DFT results

Crystal & Symmetry & System & Theory & Surface energy [J/m^2] \\
\hline
disodium manganese diphosphate (Na2MnP2O7) & P-1 & (001) slab, NaO termination above P & r2SCAN+U & 0.5 \\
Ba1 In1 Ni1 & C2/m & (20-1) slab, Ba termination above In & r2SCAN & 0.8 \\